Computed values

formula, symmetry, system, functional, energy in RPBE above the mixture of its competing phases [meV per atom]
ThSnF₆, "P3, No. 143", compare: mixture, RPBE against the same mixture, 60
CaZrTeO₆, "P312, No. 149", compare: mixture, RPBE against the same mixture, 19
BaCo₁₂B₆, "R-3m, No. 166", compare: mixture, RPBE against the same mixture, -54
Ti2Ta3Si3, P63/mcm, compare: mixture, RPBE against the same mixture, 43
LiNiPO4·3H2O, P3, compare: mixture, RPBE against the same mixture, 40
BaCu2Sn2, C2/m, compare: mixture, RPBE against the same mixture, 5
CaSm₄Ni₂B₆, "R-3m, No. 166", compare: mixture, RPBE against the same mixture, 64
NaOs₂P₂, "I4/mmm, No. 139", compare: mixture, RPBE against the same mixture, 45
Be₄ReN₅, "Cc, No. 9", compare: mixture, RPBE against the same mixture, 106
ZnPdF6, R-3, compare: mixture, RPBE against the same mixture, -66
SiB₆O₁₁, "C2, No. 5", compare: mixture, RPBE against the same mixture, -43
CsRbO, "F-43m, No. 216", compare: mixture, RPBE against the same mixture, 73